Compound & Symmetry & System & Functional & Ionization energy [eV] \\
\hline
orthorhombic HfO5Sb2(111) & Pbcn & - & r2SCAN & 5.21 \\
rhombohedral GaNaO2(10-14) & R-3m & - & r²SCAN+rVV10 & 5.46 \\
tetragonal Ac2MoO6(116) & I4_1/acd & - & r2SCAN & 5.85 \\
Li2CaSiO4 & I-42m & (001) surface & r2SCAN & 5.09 \\
hexagonal CaN2W(0001) & P6_3/mmc & - & r2SCAN & 3.19 \\
monoclinic Ca2Cu3O6Ta(010) & C2/m & - & r2SCAN & 3.26 \\
monoclinic BiInO4(111) & P2/c & - & r2SCAN & 6.15 \\
monoclinic LaSe2(100) & P2_1/c & - & r²SCAN+rVV10 & 5.31 \\
orthorhombic HgMg2Te3(110) & Cmc2_1 & - & r²SCAN+rVV10 & 5.90 \\
AlSi2As & I-42d & (100) surface & r2SCAN & 4.88 \\
monoclinic OSSi(001) & C2 & - & r2SCAN & 6.64 \\
AlVO(PO4) & C2/c & (20-1) surface & r2SCAN & 3.96 \\